Simulation summary

PBEsol run on GeSiC2 (P-4m2, tetragonal), +1.2% biaxial strain in the (001) plane finished: lowest zone-center optical phonon frequency (negative if imaginary) = 282.1 1/cm, mean phonon thermal conductivity κ_ph at a temperature of 300 K = 204.2 W m-1 K-1, κ_L (⊥ c, 300 K) = 223.2 W m-1 K-1, lattice thermal conductivity parallel to c (300 K) = 166.4 W m-1 K-1, lattice thermal conductivity (κ_xx + κ_yy + κ_zz)/3 at 300 K with one isotope per element = 302.4 W m-1 K-1